Calculated properties

Calculations on an ordered alloy with W on 1 of 16 Ru sites in Ru in P63/mmc (neutral Ru15W cell of symmetry P-6m2, in tension along [0001], other stresses relaxed) with r²SCAN (remark: not checked against measurements; earlier instabilities weren't tested; the pure host has one before its peak) yield an ideal tensile strength (first peak of the true stress) of 46.3 GPa and an engineering tensile strain at the peak stress of 11.2 %.
Calculations on IrO2 in P42/mnm (rutile-type structure, in tension along [001], other stresses relaxed) with GGA-PBEsol (remark: the same calculation in r2SCAN missed its lab check; in r2SCAN an instability sets in before the peak) yield an ideal tensile strength (first peak of the true stress) of 59.2 GPa.